Ni2NbAl [Fm-3m] was studied in DFT-r2SCAN, where its shear modulus μ equals 61 GPa and its Young modulus equals 165 GPa.